With r2SCAN+rVV10, we obtain for hexafluoroacetylacetone (enol) adsorbed on aminated monoclinic HfO2(001), with 3.8 bridging NH2 and 3.8 bridging OH per nm² (adsorbed as the whole molecule, 0.95 per square nanometre) (remark: not checked against measurements; the surface is metastable, as it has a lower form; at best metastable, as a reacted form is lower in r2SCAN+rVV10; a bond of the surface opens) a binding energy to the surface (negative if bound) of -1.15 eV. Calculations on aniline adsorbed on GaN(0001), with three Cl for every four top Ga atoms (adsorbed as the whole molecule, 0.95 per square nanometre) with r2SCAN+rVV10 (remark: not checked against measurements; the slab has an unscreened polarization field; a bond of the surface opens) yield a binding energy to the surface (negative if bound) of -0.69 eV. With RPBE//rev-vdW-DF2, we obtain for SiH₃Cl adsorbed on Si-terminated CoSi₂(111) precovered with 3.4 (EtCp) per nm² (cell cross-section 1.49 nm^2) (remark: the same calculation in rev-vdW-DF2 missed its lab check on clean surfaces; the layer has a lower arrangement that the search missed) a ΔE_ads (negative for stable adsorption) of 0.19 eV. With rev-vdW-DF2//r2SCAN+rVV10, we obtain for InMe3 adsorbed on hydroxylated monoclinic ZrO2(001), with 7.5 bridging OH per nm² (adsorbed as the whole molecule, 0.93 per square nanometre) (remark: not checked against measurements) a binding energy to the surface (negative if bound) of -0.88 eV. With RPBE-D3//r2SCAN+rVV10, we obtain for SiH2(NHtBu)2 adsorbed on Si(111), with one Cl on each top Si atom (adsorbed as the whole molecule, 0.65 per square nanometre) (remark: not checked against measurements) a binding energy to the surface (negative if bound) of -0.48 eV. With r2SCAN+rVV10//rev-vdW-DF2, we obtain for RuH₂(PF₃)₄* on PF₃-precovered Ru(0001), 1.9 PF₃ nm⁻² (cell cross-section 1.59 nm^2) (remark: the same calculation in rev-vdW-DF2 missed its lab check on clean surfaces; an adsorbed state may be short-lived; it may split as it lands) a ΔE_ads (negative for stable adsorption) of -1.32 eV. With r2SCAN+rVV10, we obtain for XeF₂ on a fluorinated rutile SnO₂(110) slab with 4.7 terminal and 4.7 bridging F per square nanometre (adsorbed as the whole molecule, 0.78 per square nanometre) (remark: not checked against measurements; depends on the slab's thickness) a binding energy to the surface (negative if bound) of -0.48 eV. Calculations on Ti(OiPr)4 adsorbed on fluorinated rutile TiO2(110), with 5.2 terminal F and 5.2 bridging F per nm² (adsorbed as the whole molecule, 0.65 per square nanometre) with r2SCAN+rVV10 (remark: not checked against measurements; partly dissociated, with a bond stretched by over 18%; depends on the slab's thickness; the surface is metastable, as it has a lower form; at best metastable, as a reacted form is lower in r2SCAN+rVV10) yield a binding energy to the surface (negative if bound) of -1.01 eV. With r2SCAN+rVV10//rev-vdW-DF2, we obtain for the Al(CH₃)₃ adsorbate on Mo(321) precovered with acetylacetonate (acac) at an areal density of 1.8 nm⁻² (1.67 nm² cell, acac: acetylacetonate) (remark: the same calculation in rev-vdW-DF2 missed its lab check on clean surfaces; an adsorbed state may be short-lived; it may split as it lands; the layer has a lower arrangement that the search missed) a ΔE_ads (negative for stable adsorption) of -2.47 eV. Calculations on Si₂Cl₆ on Si-terminated Mo₃Si(110) with 3.0 preadsorbed N(CH₃)₂ per nm² (cell cross-section 1.35 nm^2) with rev-vdW-DF2 (remark: this method missed its lab check on clean surfaces) yield a ΔE_ads (negative for stable adsorption) of -0.45 eV. Calculations on O₂ on Al/Cu-terminated θ-CuAl₂(101) with r2SCAN+rVV10//rev-vdW-DF2 (remark: the same calculation in rev-vdW-DF2 missed its lab check; some starts fell apart, so it may be short-lived) yield a ΔE_ads (negative for stable adsorption) of -3.01 eV and an energy of formation from H₂O(g) and H₂(g) of 1.96 eV. With rev-vdW-DF2, we obtain for PF₃ on the Ni-terminated (100) surface of δ-Ni₂Si (axes b < a < c) bearing 15.3 Si atoms per nm² (cell cross-section 1.05 nm^2) (remark: this method missed its lab check on clean surfaces) a ΔE_ads (negative for stable adsorption) of -0.32 eV.